DFT results

aqueous cleavage of the Si-O bond of Si(OH)3-OSO2OH (a cluster model of SiO2 in sulfuric acid) by OH⁻, extra explicit waters: 3, etchant: 1 M, mechanism: associative; PBE0-D3(BJ)/SMD//B3LYP-D4 (remark: this method missed its lab check); Gibbs energy barrier at 25 °C (largest rise from the reactants or any minimum reached first): 44.4 kJ/mol; log10 of the Eyring rate per bond in s⁻¹ (25 °C, 1 mol/L of etchant): 5.0
gas-phase addition Ta((CH3)3CN)(N(CH3)2)3 + BH3 → TaH(BH2NC(CH3)3)(N(CH3)2)3; transition-state theory with Eckart tunneling on r2SCAN-D4//ωB97X-D3(BJ) (remark: not checked against measurements; in ωB97M-V at 300 °C it's limited by collisions, so only an upper bound; part of the path wasn't followed, so the barrier may be higher; overstated, as the saddle lies below the reactants; may be far slower at low pressure; the pair may be trapped as a complex); log10 of the rate constant in cm³ molecule⁻¹ s⁻¹ (100 °C, high-pressure limit): -9.2; log10 of the rate constant in cm³ molecule⁻¹ s⁻¹ (200 °C, high-pressure limit): -9.2; log10 of the rate constant in cm³ molecule⁻¹ s⁻¹ (300 °C, high-pressure limit): -9.1; log10 of the rate constant in cm³ molecule⁻¹ s⁻¹ (400 °C, high-pressure limit): -9.1
4H-SiC (P63mc), interstitial Fe, 4H polytype, charge +1, spin 3/2, about C3v symmetry, nucleus: Si with 4 C at 1.86 to 1.88 Å, 3.93 Å from the atom with the most spin, mean of 3 alike; r2SCAN on HSE06 geometries (remark: the isotropic part lacks core polarization); isotropic ²⁹Si hyperfine coupling a: -12.5 MHz; axial ²⁹Si hyperfine coupling b (A∥ = a + 2b): -1.37 MHz
Rh adatom on the Rh/Si-terminated (100) surface of B20 RhSi, bulk-truncated surface, most stable termination; RPBE (remark: the same calculation in r2SCAN missed its lab check on pure metals' adatoms; a lower path may exist); migration barrier (along the faster of two perpendicular surface axes): 0.97 eV; activation energy of diffusion, formation plus migration (along the faster of two perpendicular surface axes, stoichiometric crystal at 300 °C): 1.97 eV; migration barrier (along the slower of two perpendicular surface axes): 1.42 eV; activation energy of diffusion, formation plus migration (along the slower of two perpendicular surface axes, stoichiometric crystal at 300 °C): 2.42 eV; migration barrier counted from the lowest metastable state on its path (along the slower of two perpendicular surface axes): 1.34 eV
bcc Mo bicrystal containing interstitial F at an asymmetric Σ75 boundary, (3 -4 0)∥(2 -11 10), misoriented by 52.2°, stability rank 41 (of 129 sites, from the most stable down) by ML interatomic potential, 0.67 solute atoms per nm² of area; LAK + Landauer transport (remark: the same calculation in r2SCAN missed its lab check on pure metals' clean boundaries; it moved off that site as it relaxed); specific resistance added to the clean boundary's: 0.033 fΩ m²; specific resistance: 1.03 fΩ m²; mean electron reflection probability (incident from the (3 -4 0) grain): 54.3 %; mean electron reflection probability (incident from the (2 -11 10) grain): 53.6 %; Landauer conductance per area: 0.5230 ×10¹⁵ S/m²
cubic BAs, point defect V_{B}, total spin moment of 2 μB in the -1 charge state and 1 μB in the -2 charge state; HISS (remark: the spin is unsure; such values missed their lab check); vertical emission energy if radiative (electron capture at charge -1): 0.67 eV; vertical photoionization energy (electron release from charge -2): 0.96 eV; vertical emission energy if radiative (hole capture at charge -2): 1.19 eV; vertical photoionization energy (hole release from charge -1): 1.48 eV
silicon (100) surface (2×1) whose dimers each carry one hydrogen atom and one OH group, with all the groups on the same side of the row, surface Si atom (bonded to O and 2 Si, and to Cl of the adsorbate; 1.5 Å below the adsorbate-free surface's top heavy atom) beside reacted Cl2 (split into 2 × Cl (on Si)), adsorbed at a surface density of 0.85 × 10¹⁴ per cm²; r2SCAN on r2SCAN+rVV10 geometries (remark: other products may be lower); Bader charge of Si (ground state): 1.34 e; Bader charge of Si (with the core hole, counting its charge): 0.59 e
RuAl (Pm-3m), Sc on Ru's site at the antiphase boundary on (112), displacement vector 1/2[11-1], after lateral displacement from the ideal structure; RPBE on r2SCAN geometries (remark: not checked against measurements); segregation energy (on the site nearest the fault plane, negative if bound): -0.740 eV
amorphous In-Ga-O with In:Ga = 1:5, O atom (bonded to 2 In and 2 Ga; 3.15 Å from the defect) at an O vacancy holding one H (charge +1; as H on metal; the missing O was bonded to 3 Ga; nearest metals Ga at 1.8 Å, Ga at 2.2 Å, Ga at 2.3 Å, Ga at 2.8 Å and Ga at 3.4 Å); LAK on r2SCAN geometries (remark: such values missed their lab check; a learned potential made the glass); quadrupole coupling C_Q of ¹⁷O: -1.85 MHz
Cl adatom on Rh(211) precovered with 23.4 Si atoms per nm², supercell area of 1.07 nm²; rev-vdW-DF2 (remark: the surface itself rearranges; the layer rearranges into a lower form than its reference; an adsorbed state may be short-lived; the layer has a lower arrangement that the search missed); net Bader charge on the adsorbate: -0.74 e; work function change on adsorption: 0.19 eV; highest harmonic wavenumber of the adsorbate: 318 cm-1
argutite (GeO2), F_{O}-As_{Ge} associate, lowest-energy configuration for each charge state; r²SCAN (remark: not checked against measurements); relaxation volume (charge 0): 10.9 Å³; slope of the formation energy with tensile biaxial strain in the (001) plane (charge 0): -180 meV/%; slope of the formation energy with tensile strain under uniaxial stress along [100] (charge 0): -48 meV/%
gaseous Si(OSiH3), name: (siloxo)silicon; ωB97X-D3(BJ); zero-point energy: 0.811 eV; lowest harmonic wavenumber: 71 cm-1; highest harmonic wavenumber: 2271 cm-1
N_O defect in a-In-Ga-Zn-O with a cation ratio of In:Ga:Zn = 1:2:1, site average; HSE06 (remark: a learned potential made the glass; not checked against measurements, and a related check on crystals missed; a single hole may be bound too weakly); transition level below conduction band (+1/0): 1.01 eV; transition level below conduction band (0/-1): 0.95 eV; transition level above valence band (+1/0): 1.72 eV; transition level above valence band (0/-1): 1.78 eV
dissociative (e,2e) ionization of gas-phase SiCl(NH2)2 to NH2⁺ and neutral SiCl(NH2); B2GP-PLYP-D3(BJ)//ωB97X-D3(BJ) (remark: not checked against measurements); thermochemical threshold energy at 0 K: 13.60 eV
amorphous In-Ga-Zn oxide (In:Ga:Zn = 3:2:1), Ga atom (bonded to 4 O; 3.10 Å from the defect) at an O vacancy holding one H (charge -1; as H on metal; the missing O was bonded to 2 In, 1 Ga and 1 Zn; nearest metals Ga at 2.1 Å, In at 2.1 Å, Zn at 2.4 Å, In at 2.5 Å and In at 3.6 Å); LAK on r2SCAN geometries (remark: such values missed their lab check; a learned potential made the glass; metals trap two of the electrons, and in HSE06 such forms are almost never as stable as charge +1; includes a lasting rearrangement of the glass); quadrupole coupling C_Q of ⁷¹Ga: -10.4 MHz
reaction Ru(cymene)(chd)* → Ru(cyclo[CH2CHCHCHCHCH])(cymene)* + H* on Ru(10-15), chd: 1,3-cyclohexadiene, cymene: p-cymene; rev-vdW-DF2 (remark: this method missed its lab check); activation barrier from the adsorbed reactant: 0.08 eV; energy of the transition state relative to the gas-phase reactant: -5.59 eV
oxidative attack of aqueous H2O2, accompanied by the H3O⁺ ion, on the Ga–As bond of the Ga(OH)2(H2O)-AsH2 cluster representing GaAs, 3 further explicit waters, etchant at 1 mol/L, its parts already together, an alternative to the lowest path found, one-step oxidation; ωB97M-V/C-PCM//B3LYP-D4 (remark: this method missed its lab check; a closed shell was kept, though an open one is lower; probably too high, as this functional overestimates saddles with a long O-O bond; the metal has fewer neighbors than in many solids, so may react far more easily than its film; the metal may hold too few waters; ωB97M-V's barriers on metals are below measured ones); Gibbs energy barrier at 25 °C (largest rise from the reactants or any minimum reached first): 132.6 kJ/mol
Mo(C6H6)⁻ formation through loss of neutral C6H6 in DEA to gaseous Mo(C6H6)2; PBE0-D3(BJ)//ωB97X-D3(BJ) (remark: not checked against measurements); thermochemical threshold energy at 0 K: 2.96 eV
h-BN monolayer, free-standing, with a 21.8° tilt grain boundary of 5- and 7-membered rings with like-atom N-N bonds, and one Mo atom; HSE06+rVV10 on r2SCAN+rVV10 geometries (remark: the same calculation in r2SCAN+rVV10 missed its lab check); binding energy (at its deepest site, against the free atom, positive if bound): 1.55 eV; energy relative to an adatom on the pristine sheet (at its deepest site): -1.32 eV
NbAl3(103) (I4/mmm), outer planes as cut: Nb/Al/Al/Al at depths of 0.0/0.6/1.2/1.7 Å, axes: 3.8 × 3.8 × 8.6 Å; r2SCAN+rVV10//rev-vdW-DF2 (remark: not checked against measurements); surface energy (at mid-range chemical potentials): 3.16 J/m²
ordinary oxygen site in the vicinity of the interface of amorphous Al2O3 on amorphous InGaZnO4, 2.5 Å into the amorphous InGaZnO4 from interface 2, total charge +1, reaction: O-H → H on another O, sought towards the channel's middle; HISS + transition-state theory with a kT/h prefactor (remark: one path at one site in one model; not checked against measurements); log10 of the zero-point-corrected reverse rate per second (at 125 °C): 5.9; log10 of the zero-point-corrected reverse rate per second (at 400 °C): 9.0
the product complex of the gas-phase ligand exchange Pt(acac)2 + AlH3 → PtH(acac) + AlH2(acac), singlet; acac: acetylacetonate; ωB97X-D3(BJ); Al-O distance (bond that the reaction forms): 1.82 Å; Al-O Mayer bond order (bond that the reaction forms): 0.75
β-ZrF4(100) plus one ZrF4 formula unit, reaction Zr* + 4 F* + 2 HNMe2(g) → ZrF2(NMe2)2(g) + 2 HF(g) at the added Zr atom (originally bonded to 6 F), 1.54 nm² supercell; rev-vdW-DF2//r2SCAN+rVV10 (remark: r2SCAN+rVV10 missed its lab check on which materials etch); overall reaction energy per atom removed: 3.56 eV
Si28B6P4O75 glass (a borophosphosilicate with Si, B and P in the atomic proportions 14:3:2), reaction Si-O + NH3 → Si-NH2 + H-O of one molecule with one Si-O bond, attack on the Si of one SiO4 unit, at a 1.65 Å bond selected for a low-lying product, leaving O attached to 1 P and 1 Si at an angle of 137°; PBE0-D3(BJ) on r2SCAN+rVV10 geometries (remark: not checked against measurements; the glass is a bond-switching model); energy of the molecule beside the bond before it reacts (relative to the free gas and the empty glass): -0.30 eV
amorphous In-Zn oxide (In:Zn = 2:1), H atom (neighbours In at 1.84 Å (which has 5 O), In at 2.17 Å (4 O); nearest O at 2.44 and 2.71 Å) at an O vacancy holding one H (charge +1; as H on metal; the missing O was bonded to 4 In; nearest metals In at 2.1 Å, In at 2.2 Å, In at 2.6 Å, In at 3.0 Å and In at 3.5 Å); r²SCAN (remark: such values missed their lab check, which had only other elements; a learned potential made the glass); quadrupole coupling C_Q of ²H: 0.048 MHz; field-gradient asymmetry η: 0.15
transition state of the gas-phase ligand exchange Ni(tmeda)Cl2 + Si2H6 → NiH(tmeda)Cl + SiH3SiH2Cl, triplet path; tmeda: tetramethylethylenediamine; ωB97X-D3(BJ); Si-Cl distance (forming bond): 2.27 Å; Si-Cl Mayer bond order (forming bond): 0.74
amorphous Ru50Zr50, spin polarization off, neighbour list from summed covalent radii with a 0.45 Å margin; r²SCAN (remark: a learned potential made the glass); mean Ru-Ru distance: 2.94 Å; mean Ru-Zr distance: 2.89 Å; mean Zr-Zr distance: 3.38 Å
atomic Si adsorbed on Si-terminated NiSi2(111), supercell area of 1.15 nm²; RPBE//rev-vdW-DF2 (remark: not checked against measurements; lies above a mixture of thinner and denser layers in rev-vdW-DF2); mean formation energy per adsorbate (5.2 per nm², against SiH4(g) and H2(g)): 0.17 eV; mean formation energy per adsorbate (10.4 per nm², against SiH4(g) and H2(g)): 0.16 eV; mean formation energy per adsorbate (13.0 per nm², against SiH4(g) and H2(g)): 0.17 eV
monoclinic (P21/c) ZrO2 with Lu on 3.12% of the cation sites and Ta on 3.12% of the cation sites, stress-free, one quasi-random Zr30LuTaO64 cell; LDA (remark: not checked against measurements); shortest edge of the pseudocubic cell: 5.084 Å; middle edge of the pseudocubic cell: 5.181 Å; longest edge of the pseudocubic cell: 5.238 Å
CHCHO(a) → C2H2(a) + O(a) on the Co(0001) facet; harmonic transition-state theory on rev-vdW-DF2 (remark: this method missed its lab check on barriers); log10 of the forward rate constant in s⁻¹ (200 °C): 6.3; log10 of the forward rate constant in s⁻¹ (300 °C): 7.5; log10 of the forward rate constant in s⁻¹ (400 °C): 8.3; log10 of the backward rate constant in s⁻¹ (300 °C, per site at unit coverages): -1.7
α-Al2O3 (R-3c), interstitial F, in the lowest form on its migration path; r²SCAN (remark: a rival form or path lies close; not checked against measurements); lowest principal value of the elastic dipole (positive if it expands the crystal) (charge +1, Fermi level at the valence band top): 14.0 eV; middle principal value of the elastic dipole (positive if it expands the crystal) (charge +1, Fermi level at the valence band top): 21.0 eV; highest principal value of the elastic dipole (positive if it expands the crystal) (charge +1, Fermi level at the valence band top): 23.4 eV
gas-phase reaction FeCp2 + NH3 → FeCp(NH2) + CpH; PBE0-D3(BJ); magnitude of the transition state's imaginary frequency: 806 cm-1; N-H distance in the transition state (breaking bond): 1.511 Å; Fe-C distance in the transition state (breaking bond): 3.052 Å; C-H distance in the transition state (forming bond): 1.243 Å; Fe-N distance in the transition state (forming bond): 1.913 Å